We ran DFT-PBE on InGa3P2As2 (Pm) (remark: doubtful: it includes the strain energy of another functional's geometry) and found that its mixing energy relative to In₂PAs and Ga₂PAs in the Pmn21 structure is 12.15 meV per atom.